First-principles data

Calculations on the surface reaction NHN_ads → N2_ads + H_ads on single-crystal Ir(211) with rev-vdW-DF2 yield a N-H bond length in the transition state (breaking bond) of 1.22 Å, a magnitude of the TS imaginary frequency with the slab atoms held fixed of 868 cm-1, a Bader charge on the adsorbate in the transition state (net) of -0.40 e and a zero-point vibrational energy correction to the forward reaction barrier of -0.19 eV. With HSE06-D3//r2SCAN+rVV10, we obtain for AlMe3 adsorbed on GaN(0001), with OH on three in four of the top Ga atoms and H2O on the rest (coverage 0.95 per nm², intact) (remark: not checked against measurements; the slab has an unscreened polarization field; counts from the monomer, though the vapour can be largely dimers; the surface is metastable, as it has a lower form; at best metastable, as a reacted form is lower in r2SCAN+rVV10) an adsorption energy E_ads (negative = exothermic) of -1.37 eV. Calculations on Ga in place of one Rh atom 3.3 Å below the Si-terminated MnP-type RhSi(011) surface (axes b < a < c) with rev-vdW-DF2 (remark: a whole plane shifted sideways, so it may depend on the slab's size) yield a Ga height above the topmost atoms of the clean surface of -3.15 Å, a displacement Δr of Ga from its nominal lattice site of 0.18 Å, a shortest Ga–Si distance of 2.54 Å, a shortest Ga–Rh distance of 2.68 Å, a Bader charge of the gallium atom of 0.38 e and a maximum displacement of the host atoms of 0.36 Å. Calculations on one Kr atom in PSG with a cation fraction P/(P + Si) of 1/9 (model Si32P4O74) (at one cell's bottleneck, in a ring of 11 Si, 1 P and 12 O atoms, centred 2.07 Å from the nearest atom of the undisturbed glass, closest contact Kr to O 2.65 Å) with transition-state theory on r2SCAN+rVV10 (remark: not checked against measurements; the glass is a bond-switching model; uncertain by an order of magnitude or more; a real film may be far more permeable) yield a decimal logarithm of the permeability P (mol m⁻¹ s⁻¹ Pa⁻¹) of that simulation cell in the dilute-gas limit at 25 °C of -37.8, a decimal logarithm of the permeability P (mol m⁻¹ s⁻¹ Pa⁻¹) of that simulation cell in the dilute-gas limit at 200 °C of -29.1, a decimal logarithm of the permeability P (mol m⁻¹ s⁻¹ Pa⁻¹) of that simulation cell in the dilute-gas limit at 400 °C of -24.7 and a decimal logarithm of the permeability P (mol m⁻¹ s⁻¹ Pa⁻¹) of that simulation cell in the dilute-gas limit at 900 °C of -20.2.